Calculated properties

| compound | symmetry | system | functional | remark | result |
|---|---|---|---|---|---|
| alpha-SnO | P4/nmm | N on O's site, charge -1, S4 but nearly D2d symmetry, atom: the defect's N, with 4 Sn as neighbours | r2SCAN meta-GGA | - | largest wavenumber from the one-atom partial Hessian (rest of the lattice frozen) 527 1/cm; single-atom vibrational frequency along the axis of intermediate stiffness with all other atoms frozen 523 1/cm; lowest vibrational wavenumber from the single-atom partial Hessian (all other atoms frozen) 453 1/cm |
| hexagonal BN | - | Mg incorporated on the B sublattice complexed with C incorporated on the B sublattice (Mg_B–C_B), at the measured lattice, charge +1, spin 1/2, about C1 symmetry, nucleus: Mg with 4 N at 1.94 to 2.14 Å, part of the defect, 1.97 Å from the atom with the most spin | DD-PBE0 on HSE06 geometries | - | e²qQ/h for ²⁵Mg -8.82 MHz; spin-up minus spin-down electron count in the atom's Voronoi cell 0.001 electrons |
| chlorinated rutile TiO2(110), with 2.6 terminal Cl and 2.6 bridging Cl per nm² | - | surface Ti atom (bonded to 5 O, and to O of the adsorbate; 2.6 Å below the adsorbate-free surface's top heavy atom) beside intact adsorbed MeOH, coverage 0.87 × 10¹⁴ cm⁻² | HSE06 ΔSCF on r²SCAN+rVV10 geometries | its lab check passed, but had no case like this; its calibration, in a metal, may not carry over; less sure, as electrons probably drifted into a level that the hole pulls down; less sure for a transition metal in a compound | BE(Ti 2p3/2) relative to E_vac of the surface prior to adsorption (single-line experimental calibration) 464.84 eV |
| zincblende GaAs | - | Ga on the As site complexed with B incorporated on the Ga sublattice (Ga_As–B_Ga), charge +1, spin 1/2, about Cs symmetry, nucleus: B with 1 Ga at 2.09 Å and 3 As at 2.14 to 2.16 Å, part of the defect, 2.09 Å from the atom with the most spin | PBEsol on HSE06 geometries | probably depends on the cell's size | isotropic ¹¹B hyperfine coupling constant -6.58 MHz; dipolar hyperfine coupling T of ¹¹B (A∥ = a_iso + 2T) -0.24 MHz; boron-11 quadrupole coupling constant (QCC) -0.89 MHz; spin-up minus spin-down electron count in the atom's Voronoi cell 0.001 electrons |
| tetragonal AlGaSb2 | P-4m2 | F incorporated on the Sb sublattice (F_Sb), atomically ordered alloy, growth limit most favourable to defect formation, fluorine and antimony chemical potentials of -5.2 and -0.41 eV, respectively, measured from the elements | r²SCAN+rVV10 with HSE06 band edges | the defect may not keep this charge in a larger cell; an unsure finite-size correction; not checked against measurements | ΔEf(q = -3) with the Fermi energy at the VBM 6.22 eV |
| amorphous Ga-Zn oxide (Ga:Zn = 1:5) | - | O atom (bonded to 1 Ga and 3 Zn; 2.73 Å from the defect) at an O vacancy (charge 0; the missing O was bonded to 5 Zn; nearest metals Zn at 1.9 Å, Zn at 2.0 Å, Zn at 2.1 Å, Zn at 2.4 Å and Zn at 2.6 Å) | r2SCAN meta-GGA | such values missed their lab check; a learned potential made the glass | C_Q(¹⁷O) -3.16 MHz; asymmetry parameter η of the electric field gradient tensor 0.34 |
| tetragonal W2N | I41/amd | freestanding (100) thin film (t = 0.43 nm), 2-layer slab | RPBE on rescaled r²SCAN geometries | - | electronic density of states at the Fermi energy, N(EF) 0.840 states/(eV atom) |
| N(CH3)2 adsorbed on the Pt(111) surface | - | - | rev-vdW-DF2 | - | net Bader charge of the adsorbate -0.03 e; adsorption-induced work function change at a coverage of one adsorbate per 1.29 nm² -0.86 eV; largest harmonic frequency of the adsorbed species 2988 1/cm |
| α-quartz SiO2(0001) with 9.7 geminal silanols per nm² | - | etch step (*O)2Si(OH)2 + HCl(g) + H2O(g) → (*O)2SiCl(OH) + H2O(g) + H2O(g) (HCl replacing OH, with H2O as the proton's relay), 1.44 nm² cell | RPBE//r²SCAN+rVV10 | r2SCAN+rVV10 missed its lab check on barriers; a higher saddle may lie on the way; the saddle covers only a later part of the step | energy barrier from the adsorbed state 1.32 eV; relative energy of the transition state, with the separated reactants as zero 1.12 eV; overall activation barrier including product desorption (maximum energy increase from any state to a subsequent one) 1.32 eV |
| amorphous In-Ga-Zn oxide (In:Ga:Zn = 1:3:6) | - | Zn atom (bonded to 4 O; 3.42 Å from the defect) at an O vacancy with one H 4.0 Å away (charge -1; as H on metal; the missing O was bonded to 2 Ga and 2 Zn; the metals nearest to the vacant site are Ga at 1.3 Å, Zn at 1.8 Å, Zn at 2.0 Å, Zn at 3.1 Å and Ga at 3.6 Å) | r2SCAN meta-GGA | not checked against measurements; a learned potential made the glass; metals trap two of the electrons, and in HSE06 such forms are almost never as stable as charge +1; includes a lasting rearrangement of the glass; without the cell's charged background, about 0.2 eV higher per unit of positive charge; with the core hole its sign may differ | initial-state ΔBE(Zn 1s) vs. the Zn mean in the defect-free film -0.12 eV; defect-induced initial-state shift in the Zn 1s binding energy of the same atom -0.04 eV |
| amorphous indium zinc oxide with an atomic In:Zn ratio of 5:1 | - | O atom (bonded to 2 In and 2 Zn; 2.50 Å from the defect) at an O vacancy holding one H (charge +1; as H on metal; the missing O was bonded to 3 In and 1 Zn; nearest metals In at 1.8 Å, In at 2.0 Å, Zn at 2.2 Å, In at 2.4 Å and In at 3.4 Å) | r2SCAN meta-GGA | not checked against measurements; a learned potential made the glass; includes a lasting rearrangement of the glass; without the cell's charged background, about 0.2 eV higher per unit of positive charge; with the core hole its sign may differ | initial-state ΔBE(O 1s) vs. the O mean in the defect-free film -0.19 eV; defect-induced initial-state shift in the O 1s binding energy of the same atom 0.20 eV |
| Zn vacancy with added 2 H near the interface of amorphous Al2O3 on ZnO(11-20) | - | within ZnO, 2.3 Å from interface no. 1 | r2SCAN meta-GGA | one site in one model; not checked against measurements | E_pass (vs. H2 molecules, EF at ZnO midgap, exothermic if negative) -4.89 eV |
| AlH(CH3)2I* + Cu* → AlH(CH3)I* + Cu(CH3)* step on Al/Cu-terminated η2-phase CuAl(001) in the b < c < a axis setting | - | - | optB88-vdW//rev-vdW-DF2 | the same calculation in rev-vdW-DF2 missed its lab check | activation energy Ea (reference: reactants adsorbed separately) 0.83 eV |
| Ta substituting for Ni at the Σ3 (111)[1-10] symmetric tilt grain boundary in CsCl-type NiAl | - | one solute atom per 0.57 nm² | DFT (PBEsol) | not checked against measurements | segregation energy at the most stable site, relative to a substitutional site in bulk NiAl (negative = favorable segregation) -0.66 eV |
| AlN(0001) surface with three F atoms per four surface Al atoms | - | surface Al atom (bonded to F and 3 N; 1.7 Å below the adsorbate-free surface's top heavy atom; one of 3 alike) beside intact adsorbed ZnEt2, coverage 1.00 × 10¹⁴ cm⁻² | PBEsol ΔSCF on r²SCAN+rVV10 geometries | its lab check passed, but had no case like this; the slab has an unscreened polarization field; the slab's own field lowers the top's lines by roughly 0.55 eV against the substrate's; at best metastable, as a reacted form is lower; a bond of the surface opens | Al 2p3/2 CLS relative to the substrate component -0.34 eV |
| reaction MoH2Cp2* → MoH2(cyclo[CCHCHCHCH])(Cp)* + H* on Mo(321) precovered with 6.6 CO per nm² | - | slab area 1.67 × 10⁻¹⁴ cm² per cell | harmonic transition-state theory on rev-vdW-DF2 | this method missed its lab check on clean surfaces' barriers; the barrier may be too low, as DFT didn't follow the whole path; DFT didn't follow the whole path; may be too fast, as any rise to the separated fragments isn't counted | log10(reaction probability per collision from the gas) at 300 °C, site blocking by the layer ignored 0.0 |
| hydroxylated α-Al2O3(0001), with 15.3 bridging OH per nm² | - | band of the symmetric Hf-O stretch of O bonded to two Al and Hf (mixed with the Al-O stretch of O bonded to two Al and Hf; skeletal bend at Al bonded to six O; one mode per cell) at the reacting site after the step O-H* + O-Hf(OH)3* → (O)2Hf(OH)2* + H2O (earlier: HfCl4 binds at O-H and loses Cl as HCl, then H2O replaces the grafted group's Cl with OH, releasing HCl (three times)), 1.4 nm² cell | r²SCAN+rVV10 | the product may have lower forms | average length of the bonds undergoing the stretching vibration 1.958 Å; Cartesian IFC between the bonded atoms in the bond direction 18.9 eV/Å²; share of the assigned vibration in the band 34 % |
| Si(100)-(2×1), with one H on each dimer atom | - | band of the antisymmetric C-H stretch of CH3 bonded to C (the higher in wavenumber of 2 such; 4 modes per cell) at the reacting site after the step Si-H* + Ir(acac)3 → Si-Ir(acac)2* + Hacac, 1.2 nm² cell | DFT (PBEsol) | the product may have lower forms | harmonic band position averaged over modes with intensities as weights 3066 1/cm |
| Ir | Fm-3m | cleavage through a sheet of Y on Ir sites in the (111) plane, 3.91 Y per nm² or 1 per 4 primitive cells of the plane, neutral cell, cut between atomic planes 2.22 Å apart | PBEsol on rescaled r²SCAN geometries | not checked against measurements | Griffith work of fracture after relaxation (both fracture surfaces together) 4.19 J m⁻² |
| the reaction Ti(CH3CH(CH3)O)4* → Ti(CH3CH(CH2)O)(CH3CH(CH3)O)3* + H* on Si/Ti-terminated C54-TiSi2(131) (axes a < b < c) | - | - | r²SCAN+rVV10//rev-vdW-DF2 | this method puts whole depositions too far uphill | ΔE of reaction with adsorbates at infinite separation 0.14 eV |
| amorphous indium gallium oxide with an atomic In:Ga ratio of 1:5 | - | Ga atom (neighbours O at 1.86, 1.89 and 1.93 Å; H at 1.53 Å; nearest metal Ga at 3.12 Å; 1.53 Å from the defect) at interstitial H (charge -1; as H on metal; nearest metals Ga at 1.5 Å, Ga at 2.7 Å, Ga at 2.8 Å, Ga at 2.9 Å and Ga at 3.1 Å) | HSE06 on r²SCAN geometries | such values missed their lab check; a learned potential made the glass; usually not the lowest form at this charge | ⁷¹Ga quadrupolar coupling constant C_Q -29.6 MHz; asymmetry parameter η of the electric field gradient tensor 0.33 |
| TiSi2O6 (amorphous) | - | one Cl2 molecule | rev-vdW-DF2 on r²SCAN+rVV10 geometries | not checked against measurements; a learned potential made the glass; for the intact gas, which may also react with the glass; in some cells counted from a lower form of the glass, or a lower path may be missing | energy barrier for permeation from the gas phase to the highest saddle point on the most favourable path through the glass, median across 5 simulation cells 1.91 eV; migration barrier from the lowest-energy site to the highest saddle point on the most favorable path through the glass, median across 5 simulation cells 2.37 eV |
| intermediate 1 for Si-N cleavage of SiF3-N(SiH3)2 (Si3N4 cluster model) by H3PO4 in aqueous solution | - | 6 further explicit waters, etchant at 1 mol/L, associative path; at this point: adduct | ωB97M-V/SMD//B3LYP-D4 | - | Si-N WBO (bond to leaving group) 0.74; IAO net charge q(Si) of the central atom 1.95 e; q_IAO(leaving N) -1.33 e; Wiberg bond index (WBI) for the new Si-O bond 0.61 |
| hydroxyl-covered m-HfO2(-111) with terminal OH at 2.3/nm², bridging OH at 2.3/nm² and H2O at 2.3/nm² | - | O atom (in C5H7O2; bonded to C, and to Hf of the surface) of reacted acetylacetone (enol) (split into C5H7O2 (on Hf) and H (on O)), coverage 0.76 × 10¹⁴ cm⁻² | HSE06 ΔSCF on r²SCAN+rVV10 geometries | its lab check passed, but had no case like this; other products may be lower | BE(O 1s) relative to E_vac of the surface prior to adsorption (single-line experimental calibration) 536.33 eV; O 1s CLS relative to the substrate component 1.61 eV |